Computed values

compound, symmetry, case, theory, remark, ¹⁷⁷Hf Fermi contact hyperfine interaction [MHz], ¹⁷⁷Hf dipolar HFC A_dip (A∥ = A_iso + 2A_dip) [MHz]
monoclinic HfO₂, No. 14, "copper at the hafnium position, charge 0, spin 1/2, about C1 symmetry, nucleus: Hf with 7 O at 2.04 to 2.25 Å, 3.49 Å from the atom with the most spin", HSE06, "hardly checked against measurements for such a metal; a lower, rearranged state exists; the isotropic part lacks core polarization", -5.62, 0.35